{"formula": "isolated neutral Cu–Ba diatomic system", "case": "lowest electronic state found, spin-unrestricted", "xc": "scalar-relativistic r2SCAN", "net number of unpaired electrons at 2.2 Å": 1, "net number of unpaired electrons at 2.4 Å": 1}
{"formula": "the reaction 1/2 [RuCl2(CO)3]2(g) + HCOOH(g) → Ru(s) + CO2(g) + 3 CO(g) + 2 HCl(g)", "xc": "ωB97M(2) with measured sublimation enthalpies", "remark": "the same calculation in ωB97M-V missed its lab check", "reaction enthalpy ΔH at T = 298 K [eV]": 2.36}